| Crystal | Case | Functional | Remark | Result |
|---|---|---|---|---|
| gas-phase ligand-exchange reaction TiCl$_4$ + AlH(CH$_3$)$_2$ → TiHCl$_3$ + Al(CH$_3$)$_2$Cl | - | r2SCAN-D4//ωB97X-D3(BJ) | not checked against measurements | Δ$_r$H(298 K) 10.4 kJ mol⁻¹ |
| gas-phase oxidative addition Ir(MeCp) + H2O → IrH(MeCp)(OH) | - | PW6B95-D3(BJ)//ωB97X-D3(BJ) | the same calculation in ωB97M-V missed its lab check on transition metals' reaction enthalpies; strong spin-orbit coupling is left out | Δ$_r$H(298 K) -270.6 kJ mol⁻¹ |
| gas-phase reaction Ga(OEt)3 + HF → GaF(OEt)2 + EtOH | - | r2SCAN-D4//PBE0-D3(BJ) | not checked against measurements | ΔH$_{rxn}$ at 298 K -26.5 kJ mol⁻¹ |
| the gas-phase reaction SiEt4 → SiHEt3 + C2H4 | - | r2SCAN-D4//PBE0-D3(BJ) | not checked against measurements | ΔH$_{rxn}$ at 298 K 133.8 kJ mol⁻¹ |
| gas-phase reaction HfI4 + Si(OH)(NH2)3 → Hf(OSi(NH2)3)I3 + HI | second reactant: a molecular model of a silanol on nitride; surface modeled: silicon nitride | PBE0-D3(BJ)//ωB97X-D3(BJ) | not checked against measurements; the new group bends back onto the metal, which a surface may not allow | Δ$_r$H(298 K) -57.3 kJ mol⁻¹ |
| the gas-phase reaction Al(CH3)ClI → Al(CH3)Cl + I | - | RPBE//PBE0-D3(BJ) | not checked against measurements | Δ$_r$H(298 K) 305.9 kJ mol⁻¹ |
| gas-phase reaction AlH2(SH) → AlH + H2S | - | r2SCAN-D4//PBE0-D3(BJ) | not checked against measurements | ΔH$_{rxn}$ at 298 K 252.2 kJ mol⁻¹ |
| gas-phase reaction Rh(iPr-amd)(C2H4)2 + NH3 → Rh(NH2)(C2H4)2 + HiPr-amd | iPr-amd: N,N'-diisopropylacetamidinato | PBE0-D3(BJ) | not checked against measurements | ΔH$_{rxn}$ at 298 K 115.8 kJ mol⁻¹; molar reaction entropy Δ_rS_m at 298 K and 1 bar 63 J/(mol K) |
| gas-phase reaction CH3CH(CH3)NCHCH3 → CH3CHCH3 + CH3CHN | - | ωB97M-V//PBE0-D3(BJ) | not checked against measurements | Δ$_r$H(298 K) 311.7 kJ mol⁻¹ |
| gas-phase reaction RuF5 + H2 → RuHF4 + HF | - | ωB97M-V//PBE0-D3(BJ) | not checked against measurements | ΔH$_{rxn}$ at 298 K -95.6 kJ mol⁻¹; Gibbs free energy of reaction at 298 K and 1 bar -103 kJ mol⁻¹; Gibbs free energy of reaction at 500 K and 1 bar -107 kJ mol⁻¹; Gibbs free energy of reaction at 700 K and 1 bar -111 kJ mol⁻¹ |
| gas-phase reaction NbEt5 + NH3 → NbEt4(NH2) + C2H6 | - | r2SCAN-D4//PBE0-D3(BJ) | not checked against measurements | ΔH$_{rxn}$ at 298 K -103.7 kJ mol⁻¹ |
| gas-phase reaction TaHF4 → TaF3 + HF | - | PBE0-D3(BJ) | not checked against measurements | ΔH$_{rxn}$ at 298 K 285.0 kJ mol⁻¹; molar reaction entropy Δ_rS_m at 298 K and 1 bar 139 J/(mol K) |
| gas-phase reaction Al(acac)Cl2 → Al(CH3)Cl2 + CH3C(O)CHCO | acac: acetylacetonate | CCSD(T)//PBE0-D3(BJ) | not checked against measurements | Δ$_r$H(298 K) 361.6 kJ mol⁻¹ |
| gas-phase reaction SeH(hmds) → Se + SiMe3(NHSiMe3) | hmds: bis(trimethylsilyl)amido | r2SCAN-D4//PBE0-D3(BJ) | not checked against measurements | ΔH$_{rxn}$ at 298 K 113.1 kJ mol⁻¹ |
| gas-phase reaction AlH(CH3)Cl → AlCl + CH4 | - | CCSD(T)//PBE0-D3(BJ) | not checked against measurements | Δ$_r$H(298 K) 57.5 kJ mol⁻¹ |
| gas-phase reaction P(OEt)3 + H2O → P(OH)(OEt)2 + EtOH | - | ωB97M(2)//PBE0-D3(BJ) | not checked against measurements | ΔH$_{rxn}$ at 298 K 11.3 kJ mol⁻¹ |
| the gas-phase reaction SiMe2(NMe2)2 + HF → SiMe2F(NMe2) + HNMe2 | - | PBE0-D3(BJ) | not checked against measurements | ΔH$_{rxn}$ at 298 K -87.6 kJ mol⁻¹; molar reaction entropy Δ_rS_m at 298 K and 1 bar 34 J/(mol K) |
| the gas-phase ligand exchange MoOCl3 + SiH3N(CH3)2 → MoO(N(CH3)2)Cl2 + SiH3Cl | - | ωB97M-V//ωB97X-D3(BJ) | not checked against measurements | Δ$_r$H(298 K) -45.1 kJ mol⁻¹; Δ$_r$G(100 °C, 1 bar) -36.1 kJ mol⁻¹; Δ$_r$G(200 °C, 1 bar) -33.7 kJ mol⁻¹; Δ$_r$G(300 °C, 1 bar) -31.3 kJ mol⁻¹; Δ$_r$G(400 °C, 1 bar) -28.8 kJ mol⁻¹ |
| gas-phase reaction Ir(EtCp)(cod) → IrH(cod) + cyclo[C(CHCH3)CHCHCHCH] | cod: 1,5-cyclooctadiene | r2SCAN-D4//PBE0-D3(BJ) | not checked against measurements | Δ$_r$H(298 K) 328.1 kJ mol⁻¹ |
| gas-phase reaction Rh(hfac)(CO)2 + H2 → RhH(CO)2 + Hhfac | hfac: hexafluoroacetylacetonato | r2SCAN-D4//PBE0-D3(BJ) | not checked against measurements | ΔH$_{rxn}$ at 298 K 172.2 kJ mol⁻¹ |
| the gas-phase reaction Te(OtBu)2 + NH3 → Te(NH2)(OtBu) + tBuOH | - | r2SCAN-D4//PBE0-D3(BJ) | not checked against measurements | ΔH$_{rxn}$ at 298 K 12.4 kJ mol⁻¹ |
| gas-phase reaction PtCl2(CO)2 → PtCl2(CO) + CO | - | ωB97M(2)//PBE0-D3(BJ) | not checked against measurements | Δ$_r$H(298 K) 176.4 kJ mol⁻¹ |
| gas-phase protolysis TiCpCl3 + CH3OH → Ti(CH3O)CpCl2 + HCl | - | PBE0-D3(BJ)//ωB97X-D3(BJ) | the same calculation in ωB97M-V missed its lab check on transition metals' reaction enthalpies | Δ$_r$H(298 K) 4.2 kJ mol⁻¹ |
| the gas-phase reaction SiMe(NMe2)3 + NH3 → SiMe(NH2)(NMe2)2 + HNMe2 | - | ωB97M(2)//PBE0-D3(BJ) | not checked against measurements | ΔH$_{rxn}$ at 298 K 5.5 kJ mol⁻¹ |
| gas-phase reaction PtF5 → PtF4 + F | - | optB88-vdW//PBE0-D3(BJ) | not checked against measurements; spin-orbit coupling is treated only roughly | Δ$_r$H(298 K) 171.1 kJ mol⁻¹ |
| gas-phase reaction GeCl3(NMe2) → GeHCl3 + MeN=CH2 | - | ωB97M(2)//PBE0-D3(BJ) | not checked against measurements | ΔH$_{rxn}$ at 298 K 121.6 kJ mol⁻¹ |
| the gas-phase abstraction Ru(EtCp)(dmpd) + OH → Ru(CH3C(CH2)CHC(CH2)CH2)(EtCp) + H2O | dmpd: 2,4-dimethylpentadienyl | PBE0-D3(BJ)//ωB97X-D3(BJ) | the same calculation in ωB97M-V missed its lab check on transition metals' reaction enthalpies | Δ$_r$H(298 K) -91.3 kJ mol⁻¹ |
| gas-phase reaction RuHF2 → RuF + HF | - | CCSD(T)//PBE0-D3(BJ) | not checked against measurements; spin-orbit coupling is treated only roughly | ΔH$_{rxn}$ at 298 K 196.5 kJ mol⁻¹ |
| gas-phase reaction Al(MeCp)I2 → Al(MeCp)I + I | - | optB88-vdW//PBE0-D3(BJ) | not checked against measurements | Δ$_r$H(298 K) 288.6 kJ mol⁻¹ |
| protolytic elimination of HCl from WCl$_5$ + CH$_3$OH to form W(CH$_3$O)Cl$_4$ in the gas phase | - | ωB97M-V//ωB97X-D3(BJ) | this method missed its lab check on transition metals' reaction enthalpies; strong spin-orbit coupling is left out | Δ$_r$H(298 K) -49.3 kJ mol⁻¹; Δ$_r$G(100 °C, 1 bar) -47.3 kJ mol⁻¹; Δ$_r$G(200 °C, 1 bar) -46.6 kJ mol⁻¹; Δ$_r$G(300 °C, 1 bar) -46.0 kJ mol⁻¹; Δ$_r$G(400 °C, 1 bar) -45.5 kJ mol⁻¹ |
| gas-phase reaction Ti(OEt)4 + NH3 → Ti(NH2)(OEt)3 + EtOH | - | PBE0-D3(BJ) | not checked against measurements | ΔH$_{rxn}$ at 298 K 68.6 kJ mol⁻¹; molar reaction entropy Δ_rS_m at 298 K and 1 bar 26 J/(mol K) |
| gas-phase reaction GaH2(iPr) → GaH + C3H8 | - | PBE0-D3(BJ) | not checked against measurements | ΔH$_{rxn}$ at 298 K 39.1 kJ mol⁻¹; molar reaction entropy Δ_rS_m at 298 K and 1 bar 124 J/(mol K) |